GaN (P6₃mc), Ga-site Mn at an a-type TED, Burgers vector 1/3⟨11-20⟩, line along [0001], glide plane (1-100), core structure: 5/7 ring, one defect per 10.4 Å of line
functional: DFT (r2SCAN)
shortest interatomic distance from Mn in the bulk crystal (charge state -1): 2.06 Å
net charge on the manganese atom from Löwdin population analysis, for the bulk defect with total charge -1: 1.31 e
Hirshfeld μ(Mn), bulk site, charge state -1: 4.31 Bohr magnetons

W (Im3̄m), manganese replacing tungsten at the pure edge (1/2)⟨111⟩ dislocation, b = 1/2⟨111⟩, line direction ⟨112⟩, slip plane (110), defect spacing of 7.7 Å along the line
functional: DFT-PBEsol
shortest bond length of Mn at the dislocation core: 2.39 Å
Loewdin partial charge of the manganese atom at the dislocation core: 0.31 e
distance of the lowest-energy site from the dislocation core centre: 1.0 Å
excess Voronoi cell volume at its preferred segregation site in the solute-free core: -2.8 %

excess Mn atom in non-crystalline SiO₂, net charge +2, mean of per-cell minimum-energy sites
functional: DFT (r2SCAN)
remark: this method missed its lab check; a learned potential made the glass
shortest Mn–X distance (X = any atom): 2.08 Å

Fe (Im3̄m), manganese replacing iron at the pure edge (1/2)⟨111⟩ dislocation, b = 1/2⟨111⟩, line direction ⟨112⟩, slip plane (110), defect spacing of 7.0 Å along the line
functional: RPBE
nearest-neighbor distance of Mn in the bulk: 2.49 Å
net charge on the manganese atom from Löwdin population analysis, in the bulk: 0.31 e